When Mg4InGa7Te16 in P-4 is calculated with r²SCAN, the rigidity modulus is 17 GPa and the tensile modulus is 42 GPa.
When VCr<sub>4</sub> in I4/m, no. 87 is calculated with r²SCAN, the rigidity modulus is 95 GPa and the tensile modulus is 224 GPa.
We ran r²SCAN on Sc<sub>10</sub>RuRhPd<sub>6</sub>CuHg in P4/nmm, no. 129 and found that its rigidity modulus is 45 GPa and its tensile modulus is 119 GPa.
We ran r²SCAN on BaLaPd<sub>4</sub>GeSi<sub>3</sub> in P4/mmm, no. 123 and found that its rigidity modulus is 38 GPa and its tensile modulus is 96 GPa.
When AgCuMgSiTe<sub>4</sub> in Pc, no. 7 is calculated with r2SCAN+rVV10, the rigidity modulus is 17 GPa and the tensile modulus is 47 GPa.
We ran r2SCAN+rVV10 on In15Se14 in R-3 and found that its rigidity modulus is 10 GPa and its tensile modulus is 24 GPa.
We ran r²SCAN on SrY<sub>4</sub>Si<sub>3</sub>O<sub>13</sub> in P2<sub>1</sub>/m, no. 11 and found that its rigidity modulus is 60 GPa and its tensile modulus is 154 GPa.
We ran r²SCAN on Ta<sub>2</sub>WC<sub>3</sub> in P-6m2, no. 187 and found that its rigidity modulus is 241 GPa and its tensile modulus is 590 GPa.
When Ta2MoTe2S4 in R-3m is calculated with r2SCAN+rVV10, the rigidity modulus is 29 GPa and the tensile modulus is 72 GPa.
When Ba<sub>2</sub>PtO<sub>2</sub> in I4/mmm, no. 139 is calculated with r²SCAN, the rigidity modulus is 36 GPa and the tensile modulus is 93 GPa.
When MnRhPdIn in P2<sub>1</sub>/m, no. 11 is calculated with r²SCAN, the rigidity modulus is 58 GPa and the tensile modulus is 154 GPa.
When Cu16Ta3Nb12WO48 in P2 is calculated with r²SCAN, the rigidity modulus is 28 GPa and the tensile modulus is 72 GPa.
When Na3TaO4 in C2/m is calculated with r²SCAN, the rigidity modulus is 50 GPa and the tensile modulus is 124 GPa.
When Sn3GeO8 in P2/m is calculated with r²SCAN, the rigidity modulus is 106 GPa and the tensile modulus is 273 GPa.
We ran r²SCAN on Sr3VO5 in P4212 and found that its rigidity modulus is 42 GPa and its tensile modulus is 101 GPa.
We ran r²SCAN on Zr4C2O in C2/m and found that its rigidity modulus is 108 GPa and its tensile modulus is 268 GPa.
We ran GGA-PBEsol on NbCoGe in F-43m, no. 216 and found that its rigidity modulus is 105 GPa and its tensile modulus is 268 GPa.
We ran r²SCAN on Sr<sub>2</sub>Th<sub>3</sub>Sn<sub>3</sub>C in P6<sub>3</sub>/mcm, no. 193 and found that its rigidity modulus is 40 GPa and its tensile modulus is 98 GPa.
We ran r²SCAN on Mg3Pt in P63cm and found that its rigidity modulus is 29 GPa and its tensile modulus is 77 GPa.
When TbNiGa<sub>4</sub> in Cmcm, no. 63 is calculated with r²SCAN, the rigidity modulus is 53 GPa and the tensile modulus is 135 GPa.
We ran r²SCAN on ScHfVSiO<sub>8</sub> in I-4m2, no. 119 and found that its rigidity modulus is 82 GPa and its tensile modulus is 216 GPa.
We ran r2SCAN+U on RbBaBiF<sub>6</sub> in P3, no. 143 and found that its rigidity modulus is 21 GPa and its tensile modulus is 56 GPa.
We ran r2SCAN+rVV10 on LiCaAs in P-62m, no. 189 and found that its rigidity modulus is 41 GPa and its tensile modulus is 96 GPa.
When PbZrO<sub>4</sub> in P2<sub>1</sub>, no. 4 is calculated with r²SCAN, the rigidity modulus is 63 GPa and the tensile modulus is 165 GPa.